Computed values

GGA-PBEsol run on CrF₆Ni (space group R3̄, #148) (remark: not the ground state) finished: volume = 11.5 Å3/atom
LDA run on Ti2Sn (space group I4/mmm), +2.4% shear strain between [001] and [100] finished: mean density of states in a window of roughly ±0.2 eV centred on E_F = 1.007 states/eV per atom, avg. Fermi velocity v_F = 1.957 10⁵ m/s, total energy per atom referenced to zero strain = 3.066 meV per atom, tangential stress = 2.381 GPa